DFT results

| Compound | Symmetry | Method | Calculated onset above band gap [eV] | Onset of direct absorption at 10 per μm [eV] | Direct absorption at 589 nm [per μm] | Efficiency of an ideal solar cell 0.5 μm thick by direct absorption [%] |
|---|---|---|---|---|---|---|
| NiAsO₄ | I4₁md, tetragonal | r²SCAN+U shifted to the HSE06 gap | 0.19 | 1.63 | 30 | 26.5 |
| K₃BAs₂ | C2/c, monoclinic | r²SCAN+rVV10 shifted to the HSE06 gap | 0.52 | 2.73 | 0.00 | 8.4 |